Calculated properties

## Zn5Ni6Sb2 in No. 166
r2SCAN meta-GGA results
crystal density: 7.91 g/cm³
energy above the lowest-energy combination of other phases: 43 meV per atom
atomisation energy per atom: 3.31 eV atom⁻¹
D(EF): 0.41 per eV per atom

## ZrCe2O6 in No. 11
r2SCAN meta-GGA results
crystal density: 6.80 g/cm³
energy above the lowest-energy combination of other phases: 43 meV per atom
atomisation energy per atom: 7.09 eV atom⁻¹

## Re2Pb2O7 pyrochlore
r2SCAN meta-GGA results
crystal density: 10.22 g/cm³
energy above the lowest-energy combination of other phases: 89 meV per atom
atomisation energy per atom: 5.13 eV atom⁻¹
D(EF): 0.16 per eV per atom

## Bi5Ti3Ra in No. 191
r2SCAN+rVV10 results
crystal density: 9.02 g/cm³
atomisation energy per atom: 3.71 eV atom⁻¹
D(EF): 0.487 per eV per atom

## Cd6GeTe8 in No. 111
r2SCAN+rVV10 results
crystal density: 5.69 g/cm³
atomisation energy per atom: 2.55 eV atom⁻¹

## CoAc2Si in No. 160
optB86b-vdW results
crystal density: 7.84 g/cm³
energy above the lowest-energy combination of other phases: 52 meV per atom
D(EF): 0.84 per eV per atom

## TiSiTe in No. 130
r2SCAN+D4 results
crystal density: 5.25 g/cm³
energy above the lowest-energy combination of other phases: 26 meV per atom
D(EF): 0.31 per eV per atom

## PdHf8Ge3AsTe8 in R-3m
r2SCAN meta-GGA results
crystal density: 9.04 g/cm³
atomisation energy per atom: 5.05 eV atom⁻¹
D(EF): 0.216 per eV per atom

## MgInAlAs2Te in P63mc
r2SCAN+rVV10 results
crystal density: 4.42 g/cm³
atomisation energy per atom: 3.41 eV atom⁻¹

## TaAuCu15Gd7O32 in No. 1
r2SCAN+U results
crystal density: 7.87 g/cm³
energy above the lowest-energy combination of other phases: 25 meV per atom

## CuY2KS4 in No. 63
r2SCAN+rVV10 results
crystal density: 3.79 g/cm³
energy above the lowest-energy combination of other phases: -23 meV per atom
atomisation energy per atom: 5.20 eV atom⁻¹

## ScTi9N9 in P-1
r2SCAN meta-GGA results
crystal density: 5.19 g/cm³
energy above the lowest-energy combination of other phases: 18 meV per atom
atomisation energy per atom: 6.60 eV atom⁻¹
D(EF): 0.40 per eV per atom

## SrMn4P6O24 in No. 148
r2SCAN+U results
crystal density: 3.54 g/cm³
energy above the lowest-energy combination of other phases: 24 meV per atom

## chalcostibite CuSbS2
r2SCAN+D4 results
crystal density: 5.04 g/cm³
energy above the lowest-energy combination of other phases: 3 meV per atom
experimental value: density = 4.95 g/cm³ (chalcostibite, natural mineral)

## SiC in No. 187
r2SCAN meta-GGA results
crystal density: 3.17 g/cm³
energy above the lowest-energy combination of other phases: 104 meV per atom
atomisation energy per atom: 6.34 eV atom⁻¹
experimental value: SiC (zinc blende, F-43m): cohesive energy = 1185 kJ/mol, or 6.141 eV per atom; SiC (α (hexagonal), P63mc): density = 3.217 g/cm³

## Pt24Fe7 in No. 221
r2SCAN meta-GGA results
crystal density: 18.15 g/cm³
atomisation energy per atom: 5.71 eV atom⁻¹
D(EF): 0.738 per eV per atom